Computed values

Calculations on Ag8 Se6 Ti1 (space group Pmn21) with r²SCAN shifted to the HSE06 gap yield a calculated onset above band gap of 0.15 eV, an onset of direct absorption at 10 per μm of 1.99 eV, a direct absorption at 589 nm of 20 per μm and an efficiency of an ideal solar cell 0.5 μm thick by direct absorption of 28.0 %.